Computed values

Co3SbTe3Se2 (space group P2_1) | r2SCAN | volume: 20.2 Å³ per atom
Cs4Li4Cu2Ga2Se5S3 (space group P2) | r2SCAN | volume: 25.1 Å³ per atom
Pd6B (space group Fddd) | r2SCAN (remark: −0.40 eV on another face) | adsorption energy of H less that of O by r2SCAN: -1.83 eV
B2 MnNi | r2SCAN | net magnetic moment: 2.40 μB per atom
Ti4TaC4 (space group I4/m) | r2SCAN | formation energy: -0.90 eV per atom
Bi12RhTa2ReO28 (space group P1) | HSE06 | calculated band gap with spin-orbit coupling: 1.87 eV
KSnSbO3 (space group P2_13) | r2SCAN | binding energy of a hydrogen-like acceptor: 122.7 meV | orbital radius of a hydrogen-like acceptor: 8.6 Å | static permittivity that screens a point charge: 7.0
Co8AlTi3TcSi16O51 (space group P1) | r2SCAN+U+rVV10 | formation energy: -2.59 eV per atom
Nb5WOs2(10-10) (space group P3_121) | r2SCAN | surface energy: 3.06 J/m²
K11Pt4(HSO3)4(SO3)4Br2Cl7 (space group P1) | r2SCAN | net magnetic moment: 0.00 μB per atom
LiAgCuMg4In2AlS10 (space group P1) | r2SCAN's harmonic phonons | zero-point shift of the gap at a fixed lattice, with r2SCAN's phonons: -198 meV | shift of the gap at 300 K at a fixed lattice, with r2SCAN's phonons: -340 meV
Cs2Zn3Sn2S8 (space group C2) | r2SCAN | calculated band gap: 1.97 eV
FeCr2S4(20-1) (space group C2/m) | r2SCAN | surface energy: 0.55 J/m²
ZrGeSi (space group Cmcm) | r2SCAN | bulk modulus: 124 GPa
Gd2S3-type Sc2O3 | HSE06 | calculated least direct gap: 3.97 eV [experiment: Sc2O3 (Ia-3): band gap = 5.9 eV (single crystal)]
Er2GeI2(0001) (space group R-3m) | r2SCAN+rVV10 | surface energy: 0.12 J/m²